Calculated properties

Task: estimate the r²SCAN result for triclinic Mg<sub>2</sub>B<sub>2</sub>O<sub>5</sub>.
Answer: bulk over shear modulus 1.94, longitudinal sound speed 8.62 km/s, transverse sound speed 4.77 km/s, mean sound speed 5.31 km/s, Debye temperature 747 K and minimum lattice thermal conductivity 2.3 W/(m K)

Task: estimate the r2SCAN+rVV10 result for tetragonal ZnIn<sub>2</sub>SnSb<sub>4</sub> [I-42m].
Answer: bulk over shear modulus 1.95, longitudinal sound speed 3.76 km/s, transverse sound speed 2.07 km/s, mean sound speed 2.31 km/s, Debye temperature 215 K and minimum lattice thermal conductivity 0.43 W/(m K)

Q: What does r²SCAN give for orthorhombic Ba<sub>2</sub>NiGe<sub>3</sub> [Fmmm] (remark: metallic, and in good metals electrons carry most of the heat)?
A: The bulk over shear modulus is 1.57, the longitudinal sound speed is 4.11 km/s, the transverse sound speed is 2.41 km/s, the mean sound speed is 2.67 km/s, the Debye temperature is 268 K and the minimum lattice thermal conductivity is 0.56 W/(m K).

Q: What does r2SCAN+rVV10 give for ErBi [Fm-3m] (remark: metallic, and in good metals electrons carry most of the heat)?
A: The bulk over shear modulus is 1.58, the longitudinal sound speed is 3.35 km/s, the transverse sound speed is 1.96 km/s, the mean sound speed is 2.18 km/s, the Debye temperature is 208 K and the minimum lattice thermal conductivity is 0.42 W/(m K).

Q: What does r2SCAN+rVV10 give for monoclinic C<sub>7</sub>H<sub>8</sub>S [P2<sub>1</sub>/c]?
A: The bulk over shear modulus is 1.87, the longitudinal sound speed is 3.76 km/s, the transverse sound speed is 2.10 km/s, the mean sound speed is 2.34 km/s, the Debye temperature is 329 K and the minimum lattice thermal conductivity is 0.99 W/(m K).

Task: estimate the r2SCAN+rVV10 result for Ag2TeSeS2 [Cc, no. 9].
Answer: bulk over shear modulus 2.34, longitudinal sound speed 2.68 km/s, transverse sound speed 1.40 km/s, mean sound speed 1.56 km/s, Debye temperature 163 K and minimum lattice thermal conductivity 0.37 W/(m K)

Q: What does r²SCAN give for orthorhombic Zr<sub>3</sub>NiIr<sub>2</sub>Zn<sub>2</sub>In [Amm2] (remark: metallic, and in good metals electrons carry most of the heat)?
A: The bulk over shear modulus is 2.77, the longitudinal sound speed is 4.70 km/s, the transverse sound speed is 2.32 km/s, the mean sound speed is 2.60 km/s, the Debye temperature is 300 K and the minimum lattice thermal conductivity is 0.78 W/(m K).

Task: estimate the r2SCAN+rVV10 result for monoclinic Ba<sub>2</sub>AlS<sub>4</sub> [P2<sub>1</sub>/m] (remark: metallic, and in good metals electrons carry most of the heat).
Answer: bulk over shear modulus 1.90, longitudinal sound speed 4.05 km/s, transverse sound speed 2.25 km/s, mean sound speed 2.51 km/s, Debye temperature 251 K and minimum lattice thermal conductivity 0.54 W/(m K)

Task: estimate the r²SCAN result for hexagonal Tm<sub>3</sub>Mn<sub>3</sub>Ga<sub>2</sub>Si [P-62m] (remark: metallic, and in good metals electrons carry most of the heat).
Answer: bulk over shear modulus 1.35, longitudinal sound speed 4.45 km/s, transverse sound speed 2.72 km/s, mean sound speed 3.00 km/s, Debye temperature 334 K and minimum lattice thermal conductivity 0.77 W/(m K)

Task: estimate the r²SCAN result for Bi3O4F [P2/c].
Answer: bulk over shear modulus 2.16, longitudinal sound speed 2.58 km/s, transverse sound speed 1.38 km/s, mean sound speed 1.54 km/s, Debye temperature 175 K and minimum lattice thermal conductivity 0.43 W/(m K)

Task: estimate the r²SCAN result for tetragonal Rb<sub>2</sub>SrV<sub>4</sub>O<sub>12</sub> [P4/nbm].
Answer: bulk over shear modulus 1.92, longitudinal sound speed 4.83 km/s, transverse sound speed 2.68 km/s, mean sound speed 2.98 km/s, Debye temperature 341 K and minimum lattice thermal conductivity 0.83 W/(m K)

Task: estimate the r²SCAN result for orthorhombic Ni<sub>4</sub>B<sub>3</sub> [Pnma] (remark: metallic, and in good metals electrons carry most of the heat).
Answer: bulk over shear modulus 2.35, longitudinal sound speed 7.50 km/s, transverse sound speed 3.91 km/s, mean sound speed 4.38 km/s, Debye temperature 646 K and minimum lattice thermal conductivity 2.1 W/(m K)

Q: What does r²SCAN give for orthorhombic PtSe<sub>2</sub> [Cmcm] (remark: metallic, and in good metals electrons carry most of the heat)?
A: The bulk over shear modulus is 1.84, the longitudinal sound speed is 3.66 km/s, the transverse sound speed is 2.06 km/s, the mean sound speed is 2.29 km/s, the Debye temperature is 250 K and the minimum lattice thermal conductivity is 0.58 W/(m K).

Task: estimate the r²SCAN result for tetragonal SrMg<sub>2</sub>Ir<sub>2</sub>B [P4/mmm] (remark: metallic, and in good metals electrons carry most of the heat).
Answer: bulk over shear modulus 1.49, longitudinal sound speed 4.71 km/s, transverse sound speed 2.80 km/s, mean sound speed 3.10 km/s, Debye temperature 348 K and minimum lattice thermal conductivity 0.82 W/(m K)

Q: What does r²SCAN give for tetragonal V<sub>2</sub>CrRh [P4/mmm] (remark: metallic, and in good metals electrons carry most of the heat)?
A: The bulk over shear modulus is 1.76, the longitudinal sound speed is 5.84 km/s, the transverse sound speed is 3.32 km/s, the mean sound speed is 3.69 km/s, the Debye temperature is 466 K and the minimum lattice thermal conductivity is 1.2 W/(m K).

Q: What does r²SCAN give for tetragonal TiAl<sub>2</sub>Ge [I4/mmm] (remark: metallic, and in good metals electrons carry most of the heat)?
A: The bulk over shear modulus is 1.46, the longitudinal sound speed is 6.97 km/s, the transverse sound speed is 4.17 km/s, the mean sound speed is 4.61 km/s, the Debye temperature is 551 K and the minimum lattice thermal conductivity is 1.4 W/(m K).